Simulation summary

crystal & symmetry & functional & result \\
\hline
Sc2SbTe & R3m, no. 160 & r2SCAN+rVV10 & Vzz at the Sb nucleus 2.29 ×10²¹ V/m²; asymmetry parameter of the electric field gradient at Sb 0.00; magnitude of the Sb quadrupole coupling constant 30.1 MHz; highest-frequency Sb NQR line 9.02 MHz; Vzz at the Te nucleus 1.89 ×10²¹ V/m²; asymmetry parameter of the electric field gradient at Te 0.00 \\
Cu2LuSi2 & I4/mmm, no. 139 & r2SCAN & Vzz at the Lu nucleus 3.45 ×10²¹ V/m²; asymmetry parameter of the electric field gradient at Lu 0.00; magnitude of the Lu quadrupole coupling constant 291 MHz; highest-frequency Lu NQR line 62.3 MHz; Vzz at the Cu nucleus -1.17 ×10²¹ V/m²; asymmetry parameter of the electric field gradient at Cu 0.00 \\
KMn(HCO2)3 & C2/c, no. 15 & r2SCAN+U & Vzz at the K nucleus 2.39 ×10²¹ V/m²; asymmetry parameter of the electric field gradient at K 0.23; magnitude of the K quadrupole coupling constant 3.49 MHz; highest-frequency K NQR line 1.76 MHz; Vzz at the Mn nucleus 1.50 ×10²¹ V/m²; asymmetry parameter of the electric field gradient at Mn 0.06 \\
Cu5O12P2 & P-1, no. 2 & r2SCAN & Vzz at the P nucleus 3.12 ×10²¹ V/m²; asymmetry parameter of the electric field gradient at P 0.81 \\
Y2TmRb3O6 & C2/m, no. 12 & r2SCAN & Vzz at the Y nucleus 9.34 ×10²¹ V/m²; asymmetry parameter of the electric field gradient at Y 0.00 \\
GaPd3Sc2 & P-3m1, no. 164 & r2SCAN & Vzz at the Ga nucleus -1.12 ×10²¹ V/m²; asymmetry parameter of the electric field gradient at Ga 0.00; magnitude of the Ga quadrupole coupling constant 4.63 MHz; highest-frequency Ga NQR line 2.32 MHz \\
Al9Cu4La11 & Cmmm, no. 65 & r2SCAN & Vzz at the Cu nucleus 7.13 ×10²¹ V/m²; asymmetry parameter of the electric field gradient at Cu 0.37; magnitude of the Cu quadrupole coupling constant 37.9 MHz; highest-frequency Cu NQR line 19.4 MHz \\
TaZr5Si4 & P4/m, no. 83 & r2SCAN & Vzz at the Ta nucleus 5.36 ×10²¹ V/m²; asymmetry parameter of the electric field gradient at Ta 0.00; magnitude of the Ta quadrupole coupling constant 411 MHz; highest-frequency Ta NQR line 88.0 MHz; Vzz at the Si nucleus 1.95 ×10²¹ V/m²; asymmetry parameter of the electric field gradient at Si 0.48 \\